DFT results

With r²SCAN on HSE06 geometries, we obtain for Fe at an interstitial site in monoclinic HfO₂ (charge 0, spin 1, about C1 symmetry, nucleus: O with 1 Fe at 2.02 Å and 3 Hf at 2.11 to 2.17 Å, 2.02 Å from the atom with the most spin) (remark: in a test radical the isotropic part was over 25% off the all-electron value) an a_iso(¹⁷O) of -11.4 MHz and a uniaxial hyperfine constant b of the oxygen-17 nucleus (A∥ = a + 2b) of -3.46 MHz. Calculations on the complex formed by H at an interstitial site and H at an interstitial site in quartz (SiO₂) in P3₂21 (charge -1, spin 1/2, about C2 symmetry, nucleus: O with 2 Si at 1.61 Å, 3.07 Å from the atom with the most spin, mean of 2 alike) with HSE06 hybrid DFT (remark: this charge is never the stable one) yield an a_iso(¹⁷O) of -1.25 MHz, a uniaxial hyperfine constant b of the oxygen-17 nucleus (A∥ = a + 2b) of -0.62 MHz, a ¹⁷O quadrupolar coupling constant CQ of -5.44 MHz, an asymmetry parameter of the electric-field-gradient (EFG) tensor of 0.20, a net unpaired spin inside the atomic Voronoi polyhedron of 0.004 electrons and a l = 1 component of the spin population in the atom's PAW sphere of 0.002 electrons.